Calculated properties

WMo3Se4Te4 [P3m1, trigonal], sulfur substitutional on tellurium (site 1 of 4), 1 in 16 by rev-vdW-DF2 -> substitution energy -1.20 eV
PdNiGe2 [Pmm2], (110) surface, 4.8 Å film by DFT-LDA -> vacuum work function 4.97 eV
Zn2SSe (010) [Pmc21, orthorhombic], 6.7 Å film by SevenNet-l3i5+D3(BJ) (machine-learned potential) -> specific surface energy 0.55 J m-2
CdIn2Se2S2 [C2] by r2SCAN meta-GGA -> crystal density 4.817 g/cm³, average nearest-neighbor distance 2.528 Å, length of lattice vector a 8.187 Å, unit cell dimension b 11.38 Å, lattice parameter c 5.812 Å, lattice angle β of the conventional cell 134.1 deg
Nb3Ga2 [P4/mbm, tetragonal], neutral gallium monovacancy, 30-atom cell, Ga-rich by r2SCAN meta-GGA -> E_f 3.55 eV
HfNb3S8, isolated sheet by DFT (PBE) (remark: doubtful) -> DOS within ~0.4 eV of EF 0.621 states/eV per atom
Sc7InN8 [C2/m, monoclinic], yttrium substitutional on scandium (site 4 of 4), 1 in 21 by vdW-DF-cx -> theoretical maximum gap around the Fermi energy 0.350 eV, theoretical energy gap between occupied and unoccupied states 0.350 eV
W2MoSi6 [Immm, orthorhombic], germanium substitutional on silicon (next to 2 Mo, 5 Si and 3 W), 8.33% Ge by DFT (PBE) -> DOS within ~0.4 eV of EF 0.145 states/eV per atom
ZrO2, (010) thin film, about 8 Å thick, with Ti for the outermost Zr by DFT-LDA -> ionisation energy 5.14 eV
TaNbC2 (11-20) [R-3m, rhombohedral], 9.5 Å film by DFT (PBEsol) -> DOS within ~0.2 eV of EF 0.376 states/eV per atom
ScAsSe2Te [R3m, rhombohedral], isolated sheet, 3 layers by optB88-vdW (remark: doubtful) -> vacuum work function 6.66 eV
GaAl2P2As [Imm2, orthorhombic] by DFT (PBEsol) -> length of lattice vector a 3.914 Å, unit cell dimension b 11.73 Å, lattice parameter c 5.523 Å, crystal density 3.413 g/cm³, average nearest-neighbor distance 2.377 Å, shortest interatomic distance 2.364 Å